Q: What does r2SCAN on HSE06 geometries give for Al(Ga)-Ca(Ga) in beta-Ga2O3 (C2/m) (charge +1, spin 1, on the Ga site with 6 O at a mean 2.00 Å and the Ga site with 6 O at a mean 2.00 Å, about C1 symmetry, nucleus: Ca with 6 O at 2.12 to 2.31 Å, part of the defect, 2.31 Å from the atom with the most spin) (remark: the sign means little, as η is near 1)?
A: The quadrupole coupling eQVzz/h of ⁴³Ca is 4.05 MHz.